gas-phase ion-pair formation e⁻ + SnMe3(NHMe) → SnMe2(NHMe)⁺ + CH3⁻ + e⁻
functional: r2SCAN-D4//ωB97X-D3(BJ)
remark: not checked against measurements
thermochemical threshold at 0 K: 8.78 eV